Calculated properties

[GGA-PBEsol] Cs2KZrOH5 [I4mm]: hole effective mass mh* harmonically averaged over directions = 1.460 m0
[LDA] Zr3S2Se4 [R3]: hole effective mass mh* harmonically averaged over directions = 0.576 m0
[GGA-PBEsol] In4SiGe3P4 [Cm] (remark: doubtful: the gap is so narrow that the bands may be inverted): hole effective mass mh* harmonically averaged over directions = 0.075 m0
[GGA-PBEsol] Ca2AuP [R3m] (remark: doubtful: the gap is so narrow that the bands may be inverted): hole effective mass mh* harmonically averaged over directions = 0.575 m0
[rev-vdW-DF2] Cu3Y3SeS5 [P31m]: hole effective mass mh* harmonically averaged over directions = 0.299 m0
[r²SCAN] ZnAl6SiN8 [P-42m] (remark: doubtful): hole effective mass mh* harmonically averaged over directions = 1.101 m0
[r²SCAN] ScGa5N6 [Cm]: hole effective mass mh* harmonically averaged over directions = 0.606 m0, maximum phonon frequency at Γ (simulation cell) = 677.6 cm-1, E_mix (ref. GaN and ScN, both F-43m) = 37.95 meV per atom
[WC] MgHfF6 [C2/m] (remark: doubtful): hole effective mass mh* harmonically averaged over directions = 3.349 m0
[LDA] In3GaTe2SeS [Cm]: hole effective mass mh* harmonically averaged over directions = 0.158 m0
[GGA-PBEsol] Li3PSe3S [Cm]: hole effective mass mh* harmonically averaged over directions = 0.969 m0, Voigt–Reuss–Hill shear modulus = 9.37 GPa, aggregate Young's modulus Y (VRH) = 25.43 GPa, Poisson's ratio (Voigt–Reuss–Hill average) = 0.357, longitudinal acoustic velocity (polycrystalline average) = 3.695 km s⁻¹
[r2SCAN+D3(BJ)+SOC] KZnHgAlS4 [C2]: hole effective mass mh* harmonically averaged over directions = 1.495 m0
[r²SCAN] Sr4SeS5 [Cm]: hole effective mass mh* harmonically averaged over directions = 0.609 m0
[GGA-PBEsol] Pb4Zr3O10 [I4/mmm]: hole effective mass mh* harmonically averaged over directions = 0.579 m0
[r²SCAN] LuInSi2O7 [C2]: hole effective mass mh* harmonically averaged over directions = 3.059 m0
[rMGGAC] BeHgS2 [I-42d]: hole effective mass mh* harmonically averaged over directions = 0.627 m0
[mBJ] Na2MgCdAs2 [P-4m2]: hole effective mass mh* harmonically averaged over directions = 0.353 m0